DFT results

We ran r2SCAN on tetragonal PtZrSr in No. 129 and found that its Sr 4d contribution to N(E_F) in states per eV per Sr atom is 0.66, its Zr 4d contribution to N(E_F) in states per eV per Zr atom is 1.02 and its Pt 5d contribution to N(E_F) in states per eV per Pt atom is 0.13.
When trigonal AlMn8Hf3 in No. 156 is calculated with r2SCAN, the Hf 5d contribution to N(E_F) in states per eV per Hf atom is 0.59, the Mn 3d contribution to N(E_F) in states per eV per Mn atom is 0.53 and the Al 3p contribution to N(E_F) in states per eV per Al atom is 0.20.
We ran r2SCAN on orthorhombic Ag4Sc3Si4 in No. 71 and found that its Sc 3d contribution to N(E_F) in states per eV per Sc atom is 0.79, its Ag 4d contribution to N(E_F) in states per eV per Ag atom is 0.065 and its Si 3p contribution to N(E_F) in states per eV per Si atom is 0.30.
When cubic Pt2TiMg3 in No. 227 is calculated with r2SCAN, the Ti 3d contribution to N(E_F) in states per eV per Ti atom is 1.20 and the Pt 5d contribution to N(E_F) in states per eV per Pt atom is 0.20.
When orthorhombic NiY in No. 63 is calculated with r2SCAN, the Y 4d contribution to N(E_F) in states per eV per Y atom is 0.79 and the Ni 3d contribution to N(E_F) in states per eV per Ni atom is 0.37.
We ran r2SCAN on monoclinic Rh6SiB3 in No. 11 and found that its Rh 4d contribution to N(E_F) in states per eV per Rh atom is 0.82, its Si 3p contribution to N(E_F) in states per eV per Si atom is 0.16 and its B 2p contribution to N(E_F) in states per eV per B atom is 0.095.
We ran r2SCAN on cubic Co6Sc12Te in No. 204 and found that its Sc 3d contribution to N(E_F) in states per eV per Sc atom is 0.49, its Co 3d contribution to N(E_F) in states per eV per Co atom is 0.51, its Te 5s contribution to N(E_F) in states per eV per Te atom is 0.012 and its Te 5p contribution to N(E_F) in states per eV per Te atom is 0.070.
We ran r2SCAN on hexagonal TlMgLa in No. 189 and found that its La 5d contribution to N(E_F) in states per eV per La atom is 0.14, its La 4f contribution to N(E_F) in states per eV per La atom is 0.016, its Tl 6s contribution to N(E_F) in states per eV per Tl atom is 0.001 and its Tl 6p contribution to N(E_F) in states per eV per Tl atom is 0.059.
When monoclinic PtPd2Ni2Fe2 in No. 12 is calculated with r2SCAN, the Fe 3d contribution to N(E_F) in states per eV per Fe atom is 0.79, the Ni 3d contribution to N(E_F) in states per eV per Ni atom is 0.78, the Pd 4d contribution to N(E_F) in states per eV per Pd atom is 0.34 and the Pt 5d contribution to N(E_F) in states per eV per Pt atom is 0.34.
When orthorhombic Ga2Cu2Sc in No. 71 is calculated with r2SCAN, the Sc 3d contribution to N(E_F) in states per eV per Sc atom is 0.68, the Cu 3d contribution to N(E_F) in states per eV per Cu atom is 0.10, the Ga 4s contribution to N(E_F) in states per eV per Ga atom is 0.036 and the Ga 4p contribution to N(E_F) in states per eV per Ga atom is 0.27.
When tetragonal RhNiLaAs2 in No. 129 is calculated with r2SCAN, the La 5d contribution to N(E_F) in states per eV per La atom is 0.23, the La 4f contribution to N(E_F) in states per eV per La atom is 0.046, the Ni 3d contribution to N(E_F) in states per eV per Ni atom is 0.19, the Rh 4d contribution to N(E_F) in states per eV per Rh atom is 0.53, the As 4s contribution to N(E_F) in states per eV per As atom is 0.015 and the As 4p contribution to N(E_F) in states per eV per As atom is 0.15.
When orthorhombic MnP3 in No. 62 is calculated with r2SCAN, the Mn 3d contribution to N(E_F) in states per eV per Mn atom is 1.06 and the P 3p contribution to N(E_F) in states per eV per P atom is 0.13.
We ran r2SCAN on monoclinic Al5Mn2 in No. 12 and found that its Mn 3d contribution to N(E_F) in states per eV per Mn atom is 0.65 and its Al 3p contribution to N(E_F) in states per eV per Al atom is 0.18.
When Ba2Pd2Sn in C2/c is calculated with r2SCAN, the Ba 5d contribution to N(E_F) in states per eV per Ba atom is 0.59, the Pd 4d contribution to N(E_F) in states per eV per Pd atom is 0.32, the Sn 5s contribution to N(E_F) in states per eV per Sn atom is 0.048 and the Sn 5p contribution to N(E_F) in states per eV per Sn atom is 0.91.
We ran r2SCAN on orthorhombic MnCr5Nb6 in No. 71 and found that its Nb 4d contribution to N(E_F) in states per eV per Nb atom is 0.50, its Cr 3d contribution to N(E_F) in states per eV per Cr atom is 0.96 and its Mn 3d contribution to N(E_F) in states per eV per Mn atom is 0.59.
We ran r2SCAN on NbZn16 in Cmcm and found that its Nb 4d contribution to N(E_F) in states per eV per Nb atom is 1.00 and its Zn 3d contribution to N(E_F) in states per eV per Zn atom is 0.006.
We ran r2SCAN on Sc3Zr3MnAs2 in P-62m and found that its Sc 3d contribution to N(E_F) in states per eV per Sc atom is 0.49, its Zr 4d contribution to N(E_F) in states per eV per Zr atom is 1.02, its Mn 3d contribution to N(E_F) in states per eV per Mn atom is 0.38, its As 4s contribution to N(E_F) in states per eV per As atom is 0.004 and its As 4p contribution to N(E_F) in states per eV per As atom is 0.060.
We ran r2SCAN on Mg2PdCu2 in R-3m and found that its Pd 4d contribution to N(E_F) in states per eV per Pd atom is 0.10 and its Cu 3d contribution to N(E_F) in states per eV per Cu atom is 0.061.
We ran r2SCAN on hexagonal Zn6NbTi2 in No. 191 and found that its Ti 3d contribution to N(E_F) in states per eV per Ti atom is 1.52, its Nb 4d contribution to N(E_F) in states per eV per Nb atom is 0.97 and its Zn 3d contribution to N(E_F) in states per eV per Zn atom is 0.020.
When cubic InCuCoZr in No. 216 is calculated with r2SCAN, the Zr 4d contribution to N(E_F) in states per eV per Zr atom is 0.64, the Co 3d contribution to N(E_F) in states per eV per Co atom is 0.44, the Cu 3d contribution to N(E_F) in states per eV per Cu atom is 0.14, the In 5s contribution to N(E_F) in states per eV per In atom is 0.009 and the In 5p contribution to N(E_F) in states per eV per In atom is 0.14.
We ran r2SCAN+rVV10 on orthorhombic Bi2Ba3O in No. 63 and found that its Ba 5d contribution to N(E_F) in states per eV per Ba atom is 0.069, its Bi 6s contribution to N(E_F) in states per eV per Bi atom is 0.012, its Bi 6p contribution to N(E_F) in states per eV per Bi atom is 0.41 and its O 2p contribution to N(E_F) in states per eV per O atom is 0.008.
We ran r2SCAN on Sc4BiAs2 in Cmcm and found that its Sc 3d contribution to N(E_F) in states per eV per Sc atom is 0.91, its Bi 6s contribution to N(E_F) in states per eV per Bi atom is 0.003, its Bi 6p contribution to N(E_F) in states per eV per Bi atom is 0.091, its As 4s contribution to N(E_F) in states per eV per As atom is 0.004 and its As 4p contribution to N(E_F) in states per eV per As atom is 0.058.
We ran r2SCAN on cubic AlCr4Ti in No. 216 and found that its Ti 3d contribution to N(E_F) in states per eV per Ti atom is 1.11, its Cr 3d contribution to N(E_F) in states per eV per Cr atom is 0.75 and its Al 3p contribution to N(E_F) in states per eV per Al atom is 0.13.
When orthorhombic Ga2ZnPdSr2 in No. 72 is calculated with r2SCAN, the Sr 4d contribution to N(E_F) in states per eV per Sr atom is 0.64, the Pd 4d contribution to N(E_F) in states per eV per Pd atom is 0.34, the Zn 3d contribution to N(E_F) in states per eV per Zn atom is 0.016, the Ga 4s contribution to N(E_F) in states per eV per Ga atom is 0.031 and the Ga 4p contribution to N(E_F) in states per eV per Ga atom is 0.83.
We ran r2SCAN on orthorhombic ZnCu5Zr6 in No. 71 and found that its Zr 4d contribution to N(E_F) in states per eV per Zr atom is 0.70, its Cu 3d contribution to N(E_F) in states per eV per Cu atom is 0.098 and its Zn 3d contribution to N(E_F) in states per eV per Zn atom is 0.013.
We ran r2SCAN on orthorhombic BiAg5Pd6 in No. 65 and found that its Pd 4d contribution to N(E_F) in states per eV per Pd atom is 0.25, its Ag 4d contribution to N(E_F) in states per eV per Ag atom is 0.063, its Bi 6s contribution to N(E_F) in states per eV per Bi atom is 0.10 and its Bi 6p contribution to N(E_F) in states per eV per Bi atom is 0.55.
When rhombohedral Co3Mg2Si in No. 166 is calculated with r2SCAN, the Co 3d contribution to N(E_F) in states per eV per Co atom is 0.73 and the Si 3p contribution to N(E_F) in states per eV per Si atom is 0.43.
We ran r2SCAN on tetragonal Ir5Ru in No. 123 and found that its Ru 4d contribution to N(E_F) in states per eV per Ru atom is 0.97 and its Ir 5d contribution to N(E_F) in states per eV per Ir atom is 0.79.
We ran r2SCAN on tetragonal SnIr4La2As3 in No. 115 and found that its As 4p contribution to N(E_F) in states per eV per As atom is 0.31.
We ran r2SCAN on CsCl-type IrZr and found that its Zr 4d contribution to N(E_F) in states per eV per Zr atom is 0.71 and its Ir 5d contribution to N(E_F) in states per eV per Ir atom is 0.78.
We ran r2SCAN on orthorhombic Cu3ScSi2 in No. 71 and found that its Sc 3d contribution to N(E_F) in states per eV per Sc atom is 0.57, its Cu 3d contribution to N(E_F) in states per eV per Cu atom is 0.10 and its Si 3p contribution to N(E_F) in states per eV per Si atom is 0.28.
We ran r2SCAN on orthorhombic Al10Cu2Ca in No. 69 and found that its Ca 3d contribution to N(E_F) in states per eV per Ca atom is 0.26, its Cu 3d contribution to N(E_F) in states per eV per Cu atom is 0.083 and its Al 3p contribution to N(E_F) in states per eV per Al atom is 0.24.